DFT results

## clean ruthenium (0001) surface, reaction EtOH → C2H5O* + H* (by C-H scission; EtOH = ethanol), 1.01 nm² cell
r2SCAN+rVV10 results
transition-state Bader charge of the reacting Ru atom: 0.07 e
transition-state Bader charge of the reacting C atom: -0.16 e
transition-state Bader charge of the reacting H atom: -0.04 e